First-principles data

Crystal  Case  Functional  Remark  Thermodynamic threshold energy at 0 K [eV]
dissociative electron attachment to gas-phase Mn(CO)₂ producing Mn(CO)⁻ and CO  -  CCSD(T)//ωB97X-D3(BJ)  not checked against measurements; some of this molecule's thresholds have a large triples correction; spin-contaminated  0.06
gas-phase dissociative electron attachment e⁻ + Ir(C5Me5)(cod) → Ir(C5Me5)⁻ + cod  cod: 1,5-cyclooctadiene  PBE0-D3(BJ)//ωB97X-D3(BJ)  not checked against measurements  4.43
dissociation of an isolated FeF₂(CO)₄ molecule into FeF(CO)₄ and F⁻ upon capture of a free electron  -  ωB97M-V//ωB97X-D3(BJ)  not checked against measurements; the double hybrid and the other functionals disagree; a ground state's spin is unsure  0.17
dissociation of an isolated BFBr molecule into BBr and F⁻ upon capture of a free electron  -  B2GP-PLYP-D3(BJ)//ωB97X-D3(BJ)  not checked against measurements  2.22
the gas-phase dissociative electron attachment e⁻ + Ti(NMe2)2(OH)2 → Ti(NMe2)2(OH) + OH⁻  -  r2SCAN-D4//ωB97X-D3(BJ)  not checked against measurements  3.28
Ga⁻ + I channel of DEA to gaseous GaI  -  ωB97M-V//ωB97X-D3(BJ)  not checked against measurements; an atom's spin-orbit lowering may be too small  3.17
the gas-phase dissociative electron attachment e⁻ + PMe2(NHtBu) → PMe2 + NHtBu⁻  -  PBE0-D3(BJ)//ωB97X-D3(BJ)  not checked against measurements  2.49
gas-phase dissociative ionization e⁻ + AlCl2(dmae) → AlCl2⁺ + dmae + 2 e⁻  dmae: 2-dimethylaminoethoxo  PBE0-D3(BJ)//ωB97X-D3(BJ)  not checked against measurements  13.74
the gas-phase dissociative electron attachment e⁻ + CH3CF3 → CH3CF2 + F⁻  parent molecule: 1,1,1-trifluoroethane  ωB97M-V//ωB97X-D3(BJ)  not checked against measurements  2.14
dissociative electron attachment to gas-phase AcOH producing HOCO⁻ and CH₃  parent molecule: acetic acid  CCSD(T)//ωB97X-D3(BJ)  not checked against measurements  2.53
electron-induced heterolytic cleavage CuClBr → CuCl⁺ + Br⁻ in the gas phase  -  ωB97M-V//ωB97X-D3(BJ)  not checked against measurements  8.80
e + SiHCl₂Br → H + SiCl₂Br+ + 2e (dissociative ionization, gas phase)  -  PBE0-D3(BJ)//ωB97X-D3(BJ)  not checked against measurements  11.48
gas-phase dissociative ionization e⁻ + GaMeBr → GaMe + Br⁺ + 2 e⁻  -  B2GP-PLYP-D3(BJ)//ωB97X-D3(BJ)  not checked against measurements  14.06
gas-phase dissociative ionization e⁻ + PHMe → PMe⁺ + H + 2 e⁻  -  PBE0-D3(BJ)//ωB97X-D3(BJ)  not checked against measurements  12.01
the gas-phase dissociative ionization e⁻ + Ru(CO)(NH3) → Ru(NH3)⁺ + CO + 2 e⁻  -  CCSD(T)//ωB97X-D3(BJ)  not checked against measurements; a large triples correction  8.46
gas-phase EI fragmentation pathway SiHBrI + e⁻ → SiHI + Br⁺ + 2e⁻  -  ωB97M-V//ωB97X-D3(BJ)  not checked against measurements  14.18
the gas-phase ion-pair formation e⁻ + Li(Me-amd) → Li⁺ + Me-amd⁻ + e⁻  Me-amd: N,N'-dimethylacetamidinato  PBE0-D3(BJ)//ωB97X-D3(BJ)  not checked against measurements  7.56
gas-phase ion-pair formation e⁻ + AlH(nBu) → AlH⁻ + nBu⁺ (rearranged) + e⁻  -  PBE0-D3(BJ)//ωB97X-D3(BJ)  not checked against measurements  8.60
e + PdBr₂ → Br + PdBr+ + 2e (dissociative ionization, gas phase)  -  CCSD(T)//ωB97X-D3(BJ)  not checked against measurements; includes a large, rough spin-orbit shift  11.21
F-loss channel forming Co(CO)⁻ in DEA to gaseous CoF(CO)  -  PBE0-D3(BJ)//ωB97X-D3(BJ)  not checked against measurements  4.68
the gas-phase dissociative ionization e⁻ + WHF → WH⁺ + F + 2 e⁻  -  CCSD(T)//ωB97X-D3(BJ)  not checked against measurements  13.57
gas-phase EI fragmentation pathway AsI₂ + e⁻ → AsI + I⁺ + 2e⁻  -  ωB97M-V//ωB97X-D3(BJ)  not checked against measurements  12.20
gas-phase EI fragmentation pathway CrOF₄ + e⁻ → CrOF₃ + F⁺ + 2e⁻  -  r2SCAN-D4//ωB97X-D3(BJ)  not checked against measurements; the double hybrid and the other functionals disagree  19.92
gas-phase dissociative electron attachment e⁻ + SiCl(OMe) → Si(OMe) + Cl⁻  -  B2GP-PLYP-D3(BJ)//ωB97X-D3(BJ)  not checked against measurements  1.08